Computed values

Within r²SCAN+rVV10, TiSnS₂ (P3m1, no. 156) (remark: elastically unstable) is found to have an elastic modulus c11 of 127 GPa, an elastic modulus c12 of 37.3 GPa, an elastic modulus c13 of 14.2 GPa, an elastic modulus c33 of 109 GPa, an elastic modulus c44 of -10.3 GPa and an elastic modulus c14 of 2.1 GPa.
Rb₃TlPu₂Se₆ (C2/m, no. 12) was studied in HSE06, where its computed E_gap equals 0.59 eV.
Pt₂TaGa (P6₃/mmc, no. 194) was studied in r2SCAN, where its optical absorption per unit volume of a small spherical particle in water between 400 and 700 nm equals 7.1 μm²/μm³ and its optical absorption per unit volume of a small spherical particle in water between 700 and 1350 nm equals 4.0 μm²/μm³.
Within r2SCAN, Ag₄Cl₃F (Pmmn, no. 59) is found to have an electron effective mass of 0.39 m_0.
LiMnCl₃ (R-3, no. 148) was studied in HSE06, where its magnitude of the largest Mn magnetic moment within atomic spheres equals 4.49 μ_B.
Within r2SCAN, CuAlSeS (I2₁2₁2₁, no. 24) is found to have a bulk-to-shear modulus ratio of 2.31, a vl of 5.47 km s⁻¹, a vt of 2.87 km s⁻¹, an average acoustic velocity of 3.21 km s⁻¹, a Debye temp. of 352 K and a minimum phonon thermal conductivity of 0.85 W/m-K.
CaMg₁₄Hf (P4/mmm, no. 123) was studied in r2SCAN, where its lightness in the CIE L*a*b* color space equals 90, its redness (a*) equals 1, its CIE b* equals -1 and its C*ab equals 1.
Hf₂TaAlB₈ (P6/mmm, no. 191) was studied in r2SCAN, where its B 2p PDOS per atom integrated over occupied states equals 2.6 and its EF-referenced center of mass of the occupied B 2p partial DOS equals -5.90 eV.